When Sm2CoGe2 (samarium cobalt germanide) (C2/m) is calculated with PBE, the lattice constant a is 10.85 Å, the lattice constant b is 4.260 Å, the lattice constant c is 10.42 Å and the β of the conventional cell is 119.2 °.
When CaCoF5 (calcium cobalt fluoride) (C2/m) is calculated with r2SCAN, the lattice constant a is 7.562 Å, the lattice constant b is 8.124 Å, the lattice constant c is 7.561 Å, the density is 3.165 g/cm³, the mean distance to the nearest neighbour is 1.935 Å and the β of the conventional cell is 118.8 °.
We ran PBEsol on InFeGaF6 (C2) (spins parallel) and found that its lattice constant a is 5.379 Å, its lattice constant b is 9.289 Å, its density is 4.065 g/cm³ and its mean distance to the nearest neighbour is 2.018 Å.
When SnO (tin oxide) (Pmn21) is calculated with r2SCAN+D3(BJ), the lattice constant a is 3.306 Å, the density is 5.829 g/cm³, the mean distance to the nearest neighbour is 2.121 Å, the shortest distance from O to its first shell of neighbours is 2.121 Å and the longest distance from O to its first shell of neighbours is 2.131 Å. Experimentally, SnO (cubic or tetragonal) has a density of 6.446 g/cm³.
We ran r2SCAN+rVV10 on HfTiSe3Te (Cm) and found that its lattice constant a is 14.16 Å, its lattice constant b is 3.704 Å, its lattice constant c is 6.437 Å, its density is 6.500 g/cm³, its mean distance to the nearest neighbour is 2.619 Å and its β of the conventional cell is 116.6 °.
When CeCo3B2 (cerium cobalt boride) (P6/mmm) (+2% biaxial strain parallel to (0001)) is calculated with r2SCAN, the lattice constant a is 5.121 Å, the lattice constant c is 2.912 Å, the density is 8.502 g/cm³, the mean distance to the nearest neighbour is 2.214 Å, the shortest distance from B to its first shell of neighbours is 2.075 Å and the longest distance from B to its first shell of neighbours is 2.075 Å. In the lab, unstrained CeCo3B2 (P6/mmm) shows a = 5.058 Å (298 K).
We ran HSE06+D3 on CdSn3O4 (cadmium tin oxide) (I4mm) (P = 6 GPa) and found that its lattice constant a is 5.266 Å, its lattice constant c is 8.704 Å, its density is 7.328 g/cm³, its mean distance to the nearest neighbour is 2.155 Å, its shortest distance from Cd to its first shell of neighbours is 2.254 Å and its longest distance from Cd to its first shell of neighbours is 2.254 Å.
When CrBiTe2 (R-3m) (at 4.5 GPa) is calculated with PBEsol, the lattice constant a is 3.576 Å, the lattice constant c is 27.75 Å, the density is 8.367 g/cm³, the mean distance to the nearest neighbour is 2.712 Å, the shortest distance from Bi to its first shell of neighbours is 3.042 Å and the longest distance from Bi to its first shell of neighbours is 3.042 Å.